Cd2SSe (P3m1), +1.5% (11-20) biaxial strain by DFT-HSE06 => calculated band gap E_g 1.32 eV
epsilon-indium monoselenide (P-6m2), -1% (0001) biaxial strain by PBE+D3(BJ) => lowest zone-centre optic mode frequency (negative when imaginary) 19.58 cm⁻¹